r²SCAN run on amorphous In-Ga-Zn oxide (In:Ga:Zn = 1:2:1), H atom (neighbours In at 1.88 Å (which has 5 O), In at 2.05 Å (5 O); nearest O at 2.62 and 2.73 Å) at an O vacancy holding one H (charge -1; as H on metal; the missing O was bonded to 2 In and 1 Ga; nearest metals Ga at 1.6 Å, In at 1.9 Å, In at 2.3 Å, In at 3.2 Å and Zn at 3.3 Å) (remark: such values missed their lab check, which had only other elements; a learned potential made the glass; metals trap two of the electrons, and in HSE06 such forms are almost never as stable as charge +1; the sign means little, as η is near 1) finished: ²H QCC (C_Q) = -0.029 MHz, asymmetry parameter of the nuclear quadrupole interaction = 0.99
LAK on r²SCAN geometries run on amorphous Ga-Zn oxide (Ga:Zn = 5:1), H atom (neighbours Ga at 1.57 Å (which has 3 O), Zn at 2.11 Å (4 O); nearest O at 2.51 and 2.59 Å) at an O vacancy holding two H (charge +2; as one H on metal and a hydroxyl; the missing O was bonded to 2 Ga and 2 Zn; nearest metals Ga at 1.8 Å, Zn at 2.2 Å, Ga at 2.3 Å, Zn at 2.5 Å and Ga at 3.2 Å) (remark: such values missed their lab check, which had only other elements; a learned potential made the glass) finished: ²H QCC (C_Q) = 0.071 MHz, asymmetry parameter of the nuclear quadrupole interaction = 0.13
LAK on r²SCAN geometries run on amorphous In-Ga-Zn oxide (In:Ga:Zn = 2:2:1), H atom (of a hydroxyl; nearest O at 0.991 and 1.67 Å; its O has In at 2.08 Å (which has 5 O), In at 2.13 Å (6 O)) at interstitial H (charge -1; as a hydroxyl; nearest metals Ga at 2.4 Å, In at 2.6 Å, In at 2.6 Å, In at 2.6 Å and In at 2.9 Å) (remark: such values missed their lab check, which had only other elements; a learned potential made the glass; it may ionize in a larger cell; metals trap two of the electrons, and in HSE06 such forms are almost never as stable as charge +1) finished: ²H QCC (C_Q) = 0.205 MHz, asymmetry parameter of the nuclear quadrupole interaction = 0.06
r²SCAN run on amorphous indium zinc oxide with an atomic In:Zn ratio of 1:3, H atom (neighbours In at 1.77 Å (which has 4 O), In at 2.08 Å (5 O); nearest O at 2.47 and 2.48 Å; H at 2.09 Å) at an O vacancy holding two H (charge 0; as two H on metals; the missing O was bonded to 3 In and 1 Zn; nearest metals In at 2.1 Å, Zn at 2.1 Å, In at 2.2 Å, In at 2.6 Å and Zn at 2.9 Å) (remark: such values missed their lab check, which had only other elements; a learned potential made the glass) finished: ²H QCC (C_Q) = 0.050 MHz, asymmetry parameter of the nuclear quadrupole interaction = 0.67